Crystal	Symmetry	System	Method	Remark	Result
Fe₃Be₄Zn₅Si₆O₂₄	#1	-	r2SCAN+U	-	calculated smallest direct gap 2.68 eV
InScSe₂	#166	temperature: 600, bands: hse06, carriers: holes, doping: 19	strained cells' levels (r2SCAN, without spin-orbit coupling)	-	hole deformation potential Ξh 4.1 eV
Sn₃BaS₄	#6	-	r2SCAN's bands fitted to HSE06's (with spin-orbit coupling)	-	HSE06+SOC band gap of the bands used 1.20 eV
ordered Hg₀.₅Cd₀.₂₅Zn₀.₂₅Se₀.₂₅S₀.₇₅	#4	-	r2SCAN+rVV10	-	modulus of rigidity (G) 17 GPa; Young modulus 48 GPa
Zn3Ga4N6	Pnnm	-	r2SCAN meta-GGA	-	ΔHf -0.36 eV atom⁻¹
MgCu3H	Pm-3m	-	r2SCAN meta-GGA	-	V/N 11.0 Å3/atom
ordered Hf₁.₅Ti₀.₅Ni	#227	-	r2SCAN meta-GGA	-	modulus of rigidity (G) 57 GPa
BPH₄	#38	-	r2SCAN+rVV10	-	density ρ 1.27 g/cc; decomposition energy (negative if stable) -3 meV per atom; cohesive energy Ec 3.37 eV atom⁻¹
MgScB₄	#191	spin-orbit: if heavy	r2SCAN meta-GGA	-	r2SCAN square-wire resistivity ρ (w = 8 nm, T = 300 K, any SOC correction included) 24.7 micro-ohm cm
chromium vanadate (CrVO₄)	#12	-	r2SCAN+U	-	density ρ 4.08 g/cc
CuAu-type silver indium sulfide	-	temperature: 300	derived from AMSET without the carriers' screening of phonons (r2SCAN's bands fitted to HSE06's, with spin-orbit coupling), and from the phonons' Boltzmann equation (r2SCAN+rVV10)	-	p-type zT_max at 600 K with κ_lat extrapolated from 300 K 0.8
Zr₃Nd₂O₉	#2	-	r2SCAN meta-GGA	-	V/N 13.1 Å3/atom
BeSiO₃	#167	temperature: 300, grain: 20	r2SCAN meta-GGA	-	lattice thermal conductivity along the c axis at 300 K (BTE, r2SCAN) 14.74 W/m-K
TcNiO₃	#148	u: 8.8, double counting: following, bands: r2scan, kelvin: 600, wavelength: 633	r2SCAN+DMFT at 600 K with U = 8.8 eV and no U on the anions, paramagnetic, at long wavelengths	-	long-wavelength refractive index from DMFT 3.21
ZrBa₂SbO₆	#146	-	r2SCAN meta-GGA	-	net magnetic moment μ 0.00 μ_B/atom
NbTcS4	Pm	temperature: 300	r2SCAN+rVV10	-	lattice thermal conductivity along the c axis at 300 K (BTE, r2SCAN) 9.34 W/m-K
ZnLi₃Na₃O₄	#186	(10-10) slab	r2SCAN meta-GGA	-	VBM depth below vacuum 3.35 eV
Pt₃CaSi	#99	-	r2SCAN meta-GGA	-	density ρ 12.15 g/cc; decomposition energy (negative if stable) -23 meV per atom; cohesive energy Ec 5.77 eV atom⁻¹; N(EF) 0.19 per eV per atom
CrTi₃P₆O₂₄	#146	(10-14) slab, no spin	r2SCAN meta-GGA	may be polar	surface energy γ 1.04 J m-2
ordered W₁.₅Mo₁.₅S₁₀	#6	carriers: holes	HSE06 hybrid DFT	or more	largest principal hole effective mass (HSE06) 50 mₑ
Rb4Au3Br	Im-3m	carriers: holes	PBEsol, with HSE06's band energies	-	hole mobility μh along the most favorable axis, calculated with full matrix elements 100 cm² V⁻¹ s⁻¹; hole weighted mobility μw (mobility × DOS mass^(3/2)) 11 cm² V⁻¹ s⁻¹; τm (holes) 14 fs; absolute value of the Seebeck coefficient S at p = 10¹⁸ cm⁻³ (p-type, same model) 310 μV/K; acoustic-phonon contribution to the hole resistivity, to the nearest 5% 0.00 %; hole density-of-states effective mass (HSE06 bands) 0.23 mₑ
BeW6O12	P1	-	r2SCAN meta-GGA	-	maximum directional lattice thermal conductivity at 300 K from the Boltzmann transport equation with r2SCAN 22.83 W/m-K
VNbO₅	#85	-	r2SCAN+U	without LO-TO splitting	highest-frequency Γ mode without LO–TO splitting 983 cm⁻¹
Y3Au3Sb4	I-43d	temperature: 300, bands: hse06, carriers: electrons, doping: 19	phonons at Γ and the response to a field (r2SCAN)	-	AMSET input static dielectric constant ε0 30.9; effective polar optical phonon energy 14 meV
ordered IrSn₀.₅Ge₀.₅	#59	-	r2SCAN meta-GGA	-	density ρ 13.62 g/cc; decomposition energy (negative if stable) 7 meV per atom; cohesive energy Ec 5.63 eV atom⁻¹; N(EF) 0.29 per eV per atom
TlAg₇Se	#139	-	r2SCAN+rVV10	-	ΔHf -0.09 eV atom⁻¹
Ta₄Cu₂O₁₁	#15	-	r2SCAN+U	-	V/N 12.3 Å3/atom
ordered BiOI₀.₇₅Cl₀.₂₅	#38	-	r2SCAN+rVV10	-	incompressibility 34 GPa
Ti₄ScC₄O	#139	spin-orbit: if heavy	r2SCAN meta-GGA	-	r2SCAN square-wire resistivity ρ (w = 8 nm, T = 300 K, any SOC correction included) 29.4 micro-ohm cm
ordered W₀.₅Mo₀.₅S₄	#38	-	r2SCAN+rVV10	-	min. optical phonon freq. (Γ point) 10 cm⁻¹; wavenumber of the highest vibrational mode at the Brillouin zone center with TO–LO splitting 477 cm⁻¹; maximum principal static relative permittivity 10.5
Sn₆Tl₆MgCs₆	#148	(02-21) slab	r2SCAN meta-GGA	-	surface energy γ 0.20 J m-2
CaAs₂O₆	#62	-	r2SCAN meta-GGA	-	ΔHf -1.79 eV atom⁻¹